{"compound": "C7H6Cl2N2S", "space_group": "P-1", "method": "r²SCAN+rVV10", "bulk modulus [GPa]": 14}
{"compound": "Ta(PO4)2", "space_group": "Pnma", "method": "DFT-r2SCAN", "mean net atomic charge of Ta from Bader analysis [e]": 3.17, "mean net atomic charge of P from Bader analysis [e]": 3.90, "mean net atomic charge of O from Bader analysis [e]": -1.37}
{"compound": "TiCl3", "space_group": "C2/m", "method": "r²SCAN+U+rVV10 shifted to the HSE06 gap", "calculated absorption onset relative to the band gap [eV]": 0.08, "photon energy at which the direct absorption coefficient reaches 10 μm⁻¹ [eV]": 4.59, "direct optical absorption coefficient α at λ = 589 nm [per μm]": 0.00, "ideal solar cell efficiency η (thickness L = 0.5 μm, direct absorption) [%]": 6.2}
{"compound": "MgMnInCl5", "space_group": "C2/c", "method": "r²SCAN+U+rVV10", "E_form [eV per atom]": -1.60}
{"compound": "YMg2Bi2", "space_group": "P-3m1", "method": "r²SCAN+rVV10", "Y 4d PDOS at EF (states/eV/Y atom)": 1.40, "Bi 6s PDOS at EF (states/eV/Bi atom)": 0.030, "Bi 6p PDOS at EF (states/eV/Bi atom)": 0.078}
{"compound": "C10H7Cu3I2N2S", "space_group": "C2/m", "method": "r²SCAN+rVV10", "copper 3d occupation number per atom": 9.8, "occupied Cu 3d band centre relative to the VBM [eV]": -1.81, "carbon 2p occupation number per atom": 2.6, "occupied C 2p band centre relative to the VBM [eV]": -5.91, "nitrogen 2p occupation number per atom": 3.2, "occupied N 2p band centre relative to the VBM [eV]": -6.12}
{"compound": "Sr3Mg2Cu2P4", "space_group": "P-3m1", "method": "DFT-r2SCAN", "B/G ratio": 1.36, "P-wave velocity VP [km s⁻¹]": 5.75, "S-wave velocity VS [km s⁻¹]": 3.51, "mean sound speed [km s⁻¹]": 3.87, "Debye temp. [K]": 413, "κ_min [W m⁻¹ K⁻¹]": 0.91}
{"compound": "W2OF8", "space_group": "P1", "method": "r²SCAN+U+rVV10", "stiffness coefficient c44 [GPa]": 16.9, "stiffness coefficient c55 [GPa]": 21.3, "stiffness coefficient c66 [GPa]": 8.6, "stiffness coefficient c14 [GPa]": 1.9, "stiffness coefficient c15 [GPa]": 2.2, "stiffness coefficient c16 [GPa]": 3.1}